Simulation summary

Q: What does MS-B86bl give for MgYCuP₂ (space group P3m1, No. 156)?
A: The hole effective mass mh* harmonically averaged over directions is 0.264 m0.

Task: estimate the r2SCAN meta-GGA result for LaYTa2O8 (space group P2) (1 + 1 superlattice).
Answer: hole effective mass mh* harmonically averaged over directions 2.135 m0

Task: estimate the r2SCAN meta-GGA result for Mg₃Cd₃SeSTe₄ (space group Cm, No. 8) (1 + 1 superlattice).
Answer: hole effective mass mh* harmonically averaged over directions 0.372 m0

Q: What does WC give for Sc2SeSF2 (space group P4mm) (1 + 1 superlattice)?
A: The hole effective mass mh* harmonically averaged over directions is 0.478 m0.

Task: estimate the optB88-vdW result for KNaCu2Te2 (space group P-3m1).
Answer: hole effective mass mh* harmonically averaged over directions 0.199 m0, Hill-averaged shear modulus GH 21.07 GPa, Young's modulus E in the Hill approximation 52.99 GPa, elastic stiffness constant C11 99.06 GPa, elastic stiffness constant C12 40.59 GPa and elastic stiffness constant C13 16.29 GPa

Q: What does DFT (PBEsol) give for AlGaS2Te (space group Pmm2) (2 + 2 superlattice) (remark: doubtful)?
A: The hole effective mass mh* harmonically averaged over directions is 1.747 m0.

Task: estimate the r2SCAN meta-GGA result for Li₂AgAuP₄ (space group P1, No. 1) (1 + 1 superlattice) (remark: doubtful).
Answer: hole effective mass mh* harmonically averaged over directions 0.431 m0

Q: What does r2SCAN meta-GGA give for Mg₂SiGeO₆ (space group C2/m, No. 12) (1 + 1 superlattice)?
A: The hole effective mass mh* harmonically averaged over directions is 1.211 m0.

Q: What does r2SCAN+D3(BJ) give for Ga₂Bi₂SeS (space group Cm, No. 8) (1 + 1 superlattice)?
A: The hole effective mass mh* harmonically averaged over directions is 0.207 m0.

Q: What does HSE06 hybrid DFT give for SiGeO₄ (space group P222₁, No. 17) (4 + 4 superlattice)?
A: The hole effective mass mh* harmonically averaged over directions is 4.223 m0.

Task: estimate the HSE06 hybrid DFT result for Cs2AuCuTeSe (space group C2/m) (2 + 2 superlattice).
Answer: hole effective mass mh* harmonically averaged over directions 0.724 m0

Q: What does r2SCAN meta-GGA give for HfAuGa (space group F-43m)?
A: The hole effective mass mh* harmonically averaged over directions is 0.681 m0, the Hill-averaged shear modulus GH is 59.09 GPa, the Young's modulus E in the Hill approximation is 155.2 GPa, the elastic stiffness constant C11 is 190.1 GPa, the elastic stiffness constant C12 is 113.0 GPa and the elastic stiffness constant C44 is 78.64 GPa.

Q: What does EV93 give for Zn₂In₂As₂SeS (space group Pm, No. 6) (1 + 1 superlattice)?
A: The hole effective mass mh* harmonically averaged over directions is 0.173 m0.

Task: estimate the GLLB-SC result for SiGeSe₂S₂ (space group P1, No. 1) (1 + 1 superlattice) (remark: doubtful).
Answer: hole effective mass mh* harmonically averaged over directions 0.645 m0

Task: estimate the r2SCAN meta-GGA result for Cs2LaScCd2S6 (space group Amm2) (2 + 2 superlattice) (remark: doubtful: two programs disagree under PBEsol).
Answer: hole effective mass mh* harmonically averaged over directions 1.637 m0

Q: What does DFT-LDA give for mercury(II) cyanamide (space group R3̄m, No. 166)?
A: The hole effective mass mh* harmonically averaged over directions is 0.639 m0.